formula  symmetry  case  theory  remark  result
the reaction Co(Me-amd)2(g) → Co(s) + 7/2 C(s) + 2 N2(g) + 9/2 CH4(g)  -  Me-amd: N,N'-dimethylacetamidinate  r2SCAN+rVV10//rev-vdW-DF2  this method missed its lab check, putting depositions too far uphill  E_elec(products) − E_elec(reactants) -3.80 eV; reaction free energy at 200 °C with each gas at 1 bar -7.48 eV; reaction free energy at 300 °C with each gas at 1 bar -8.15 eV; reaction free energy at 400 °C with each gas at 1 bar -8.80 eV
(101) surface of α-cristobalite SiO2 with 4.9 Q³ silanols/nm²  -  band of the Hf-O stretch of OH bonded to Hf (mixed with the bend of OH bonded to Hf; the lower in wavenumber of 2 such; one mode per cell) at the reacting site before the step O-Hf(C5H5)(OH)2* + H2O → O-Hf(OH)3* + CpH (earlier: HfCp(NMe2)3 binds at O-H and loses NMe2 as HNMe2, then H2O replaces the grafted group's NMe2 with OH, releasing HNMe2 (twice)), slab model with a cell area of 1.6 nm²  rev-vdW-DF2  not checked against measurements; less sure, as it couples to atoms that were held  out-of-plane IR intensity per cell 1.0 km/mol
the aqueous oxidation of the Ge-H bond of GeH2(GeH3)-H (a cluster model of germanium) by ClO⁻  -  3 further explicit waters, etchant at 1 mol/L, one-step oxidation  r2SCAN-D4/SMD//B3LYP-D4  this method missed its lab check; B3LYP-D4 and ωB97M-V disagree, so the saddle may be misplaced; only the oxidant's O transfer was searched, and its Cl transfer may be much faster; ωB97M-V's barriers for Ge and SiGe are far above those from measured etch rates  Δ‡G at 25 °C (greatest increase from the reactants or any preceding local minimum) 79.1 kJ/mol; base-10 logarithm of the per-bond Eyring rate in s⁻¹ at 25 °C and an etchant concentration of 1 mol L⁻¹ -1.1
pristine (10-10) face of AlN  -  ordered monolayer of the amine C18H39N (R-NH2 → RNH2*, R = octadecyl)  optB88-vdW on rev-vdW-DF2 geometries  this kind of calculation missed its lab check; at one density or more, protons moved, so the layer isn't quite the equation's product  optimal packing density among 2.59, 3.24 and 4.32 (lowest energy per molecule) 2.59 molecules/nm²
(CH3)3CNH2* → CH3C(CH2)(CH3)NH2* + H* on Ir(111) precovered with 7.8 NH/nm²  -  periodic surface cell of 1.03 square nanometres  r2SCAN+rVV10//rev-vdW-DF2  the same calculation in rev-vdW-DF2 missed its lab check on clean surfaces' barriers; the layer has a lower arrangement that the search missed; the barrier may be too high, as the path starts above the reactants' lowest state; the layer rearranges into a higher form than its reference, and a lower one may exist; it binds differently on the clean surface  coverage-induced shift of the transition-state energy from its clean-surface value, both relative to the gas phase 2.01 eV
atomic H adsorbed on Rh(111) precovered with 5.0 I per nm²  -  1.01 nm² cell  rev-vdW-DF2  -  smallest bond length between H of the adsorbate and Rh of the surface 1.78 Å
rutile TiO2  P42/mnm  Rh on Ti's site, charge +1, spin 1, about Cs symmetry  DD-PBE0 on HSE06 geometries  -  total spin population on the O atoms 0.99 electrons; total spin population on the Rh atoms 1.03 electrons; total spin population on the Ti atoms -0.03 electrons
transition state of the gas-phase reaction Ru(C2H5)Cp(CO)2 + SiH(OSiH3)3 → RuH(C2H5)(CO)2 + Si(OSiH3)3(cyclo[CHCHCHCHCH])  -  singlet path; second reactant: a molecular model of a hydride; surface modeled: silica  ωB97X-D3(BJ)  -  abs(ν_imag) 85 1/cm; Ru–Si bond length (additional bond between the reactants) 3.16 Å; MBO of the extra Ru–Si bond between the two reactants 0.13; Hirshfeld partial charge summed over the first reactant's atoms 0.27 e
N2 on unpassivated, bare Cu(100)  -  coverage 0.99 × 10¹⁴ cm⁻², molecular state  RPBE  the same calculation in r2SCAN+rVV10 missed its lab check  E_ads (negative for stable adsorption) 0.15 eV
monoclinic HfO2  -  (Ba_Hf–S_O) defect complex, charge +1, spin 1/2, on the O site with 3 Hf at a mean 2.08 Å, about C1 symmetry, nucleus: Hf with 6 O at 2.02 to 2.22 Å and 1 S at 2.48 Å, 2.48 Å from the atom with the most spin  HSE06  this charge is never the stable one  spin density integrated over the atom's Voronoi cell 0.003 electrons; PAW-sphere p spin population of the atom -0.001 electrons
N adatom on Mo(110) already carrying 4.5 N(CH3)2 species/nm²  -  periodic surface cell of 1.12 square nanometres  RPBE//rev-vdW-DF2  the same calculation in rev-vdW-DF2 missed its lab check on clean surfaces  reaction energy of formation from gaseous NH3 and gaseous H2 -0.45 eV; shift in adsorption energy vs. the clean surface (positive if weaker) 0.14 eV
reaction Ni(CH2CHCH2)(Cp)* → Ni(CH2CCH2)(Cp)* + H* on Si-terminated NiSi2(111) precovered with 5.2 CH2CHCH2 per nm²  -  periodic surface cell of 1.15 square nanometres  RPBE//rev-vdW-DF2  the surface itself rearranges; the layer rearranges into a lower form than its reference; the layer has a lower arrangement that the search missed; counts from the reactant's rearranged layer; the top may be too high, as its layer is in a higher form than the reactant's; the search may have missed a lower arrangement of the layer; the reactant is unbound in this method, so this means little  forward barrier Ea,fwd, referenced to the adsorbed reactant 3.50 eV
amorphous indium zinc oxide with an atomic In:Zn ratio of 1:5  -  Zn atom (bonded to 4 O; 3.28 Å from the defect) at an O vacancy holding two H (charge +2; as one H on metal and a hydroxyl; the missing O was bonded to 2 In and 2 Zn; nearest metals Zn at 1.9 Å, Zn at 1.9 Å, In at 2.6 Å, In at 2.9 Å and Zn at 3.3 Å)  HSE06 on r2SCAN geometries  such values missed their lab check; a learned potential made the glass  ⁶⁷Zn C_Q 15.0 MHz
bare Cu2O(111)  -  Si atom (bonded to 3 C and Cl) of intact adsorbed SiMe3Cl, coverage 0.81 per nm²  r2SCAN ΔSCF on r2SCAN+rVV10 geometries  not checked against measurements; another termination may be more stable; the surface is metastable, as it has a lower form; includes a rearrangement of the slab; at best metastable, as a reacted form is lower; less sure, as electrons probably drifted into a level that the hole pulls down  core-level shift (CLS) of Si 2p3/2 relative to the Si atom with 3 C and one Cl as nearest neighbors in the free Me3SiCl molecule -0.01 eV; ΔBE_FS(Si 2p3/2) vs. Si bonded to 3 C and Cl in gas-phase (CH3)3SiCl -1.43 eV
F-Si(100) surface (2×1, 1 F on each dimer atom)  -  etch step (*Si)SnF3 → *SiF + SnF2(g) (SnF2 leaving; once the site has reacted with 2 F2; Sn in place of the reacting Si atom), lateral cell size: 1.18 nm²  r2SCAN+rVV10  may include the relief of strain in an etched pit  ZPE correction to the reaction energy, separated products -0.03 eV
the aqueous cleavage of the Sc-O bond of Sc(OH)2(H2O)-OSi(OH)3 (a cluster model of a silicate of Sc) by HF2⁻  -  3 further explicit waters, etchant at 1 mol/L, a path on which the metal first binds the new group  PBE0-D3(BJ)/SMD//B3LYP-D4  this method missed its lab check; includes the metal's uptake of water; the metal may hold too few waters; forms with a further bridge, which can be much lower, were left out  G(INT3) − G(separated reactants) at 25 °C with the bond intact and a new non-water group bound to the metal -83.7 kJ/mol; ΔG(isolated reactants → Sc–O cleavage TS4) at 25 °C -63.6 kJ/mol; ΔG(separated reactants → product complex) at 25 °C -85.7 kJ/mol
yttrium aluminum garnet (Al5Y3O12)  -  Br_O defect  HSE06  a lower state may be missing; a charge may not be stable; the host's gap may be too narrow; this method missed its lab check  (+/0) defect level above the top of the valence band 5.92 eV; (+/0) defect level below the bottom of the conduction band 0.37 eV
wurtzite ZnO  P63mc  Ag on Zn's site next to Li on Zn's site, charge 0, spin 1, about Cs symmetry, nucleus: Zn with 4 O at 1.96 to 1.98 Å, 3.28 Å from the atom with the most spin, mean of 2 alike  DD-PBE0 on HSE06 geometries  -  CQ(⁶⁷Zn) 6.09 MHz; spin density integrated over the atom's Voronoi cell 0.005 electrons
amorphous indium gallium oxide with an atomic In:Ga ratio of 1:2  -  O atom (bonded to 3 Ga; 3.34 Å from the defect) at an O vacancy holding one H (charge +1; as H on metal; the missing O was bonded to 1 In and 3 Ga; nearest metals Ga at 1.9 Å, Ga at 1.9 Å, Ga at 2.2 Å, In at 2.3 Å and Ga at 3.4 Å)  HSE06 on r2SCAN geometries  such values missed their lab check; a learned potential made the glass  NQCC C_Q for ¹⁷O 4.72 MHz
OH⁻ attack on the Ge-Ge bond of Ge(OH)-Ge in water, at a corner site of a ten-atom Ge cluster capped with H that models a Ge(111) surface  -  3 more waters included explicitly, 1 mol dm⁻³ etchant, proceeds directly with no adduct  PBE0-D3(BJ)/SMD//B3LYP-D4  this method missed its lab check; ωB97M-V's barriers for Ge and SiGe are far above those from measured etch rates  Δ‡G at 25 °C (greatest increase from the reactants or any preceding local minimum) 92.5 kJ/mol; base-10 logarithm of the per-bond Eyring rate in s⁻¹ at 25 °C and an etchant concentration of 1 mol L⁻¹ -3.4
In-Ga-Zn oxide (amorphous, 2:3:1 metal atomic ratio)  -  O vacancy holding one H (charge 0; as H on metal; the missing O was bonded to 3 In; nearest metals In at 2.0 Å, In at 2.1 Å, Ga at 2.4 Å, In at 2.6 Å and Ga at 3.1 Å)  HSE06  not checked against measurements; a learned potential made the glass; a separate and much higher structure than the next lower charge's; it may ionize in a larger cell  Eq − ½(E_(q−1) + E_(q+1)) (> 0: charge state q never stable) 2.13 eV
Pca2_1 ZrO2 (111) slab in vacuum (5 cation layers)  -  polar axis along c, 4 H2O adsorbed on each surface per 46 Å² cell  one-shot HSE06 on r2SCAN+rVV10 orbitals and geometries  not checked against measurements; some molecules are loosely bound and turn easily; sensitive to the arrangement of H; the k-mesh can miss a band edge  electron affinity E_vac − EC (bulk EC, surface with negative bound polarization charge) 1.57 eV
bare β-Si3N4 (0001) surface  -  C atom (in C3H7O; bonded to 3 H and C; one of 2 alike) of reacted AlMe2(OiPr) (split into Al (on N), 2 × CH3 (on Si) and C3H7O (on Si)), 0.67 nm⁻² coverage  PBEsol ΔSCF on r2SCAN+rVV10 geometries  its lab check passed, but had no case like this; the surface is metastable, as it has a lower form; other products may be lower  BE(C 1s) relative to E_vac of the surface prior to adsorption (single-line experimental calibration) 289.85 eV
Be  P63/mmc  in tension along [2-1-10], other stresses relaxed  r²SCAN  this method missed its lab check  ideal tensile strength (first maximum of the true stress) 21.7 GPa; normalised ideal strength σid/E 0.067